{"compound": "NiMnCrNbTi", "space_group": "P4/nmm", "method": "DFT (r2SCAN)", "crystal density [g/cm³]": 7.50, "ΔE vs. competing phases [meV per atom]": 53, "cohesion energy [eV atom⁻¹]": 4.62, "electronic density of states at the Fermi level N(E_F) [per eV per atom]": 0.44}
{"compound": "Y2Sr2O5", "space_group": "C2/m", "method": "DFT (r2SCAN)", "crystal density [g/cm³]": 4.75, "ΔE vs. competing phases [meV per atom]": 60, "cohesion energy [eV atom⁻¹]": 6.31}